Calculated properties

Formula & Space group & System & Functional & Remark & Result \\
\hline
Fe$_{3}$Pt$_{3}$PdNi$_{5}$ & Pm & under uniaxial strain of +1.5% in the [100] direction, other dimensions fixed & PET-OMat-S (machine-learned potential) & - & energy relative to the unstrained cell 2.635 meV/atom; uniaxial stress, positive in tension 4.310 GPa \\
Sn3GeO4 & Cm & - & DFT-LDA & doubtful: it includes the strain energy of another functional's geometry & formation energy -1.4 eV/atom \\